Task: estimate the LDA result for a two-layer ZrSSe on SnSe2 heterostructure in the AbC AcB stacking, with Se-Zr-S sequence from the bottom in the top layer (site letters run upward, cations lowercase and anions uppercase, layers constrained to equal in-plane lattice constants) (remark: not checked against measurements).
Answer: van der Waals gap (distance between facing atomic planes) 2.947 Å, potential step (top vacuum minus bottom vacuum) 127.3 mV, interlayer shear mode (SM) frequency for rigid layers 12.7 cm⁻¹ and interlayer breathing mode frequency in the rigid-layer approximation 32.9 cm⁻¹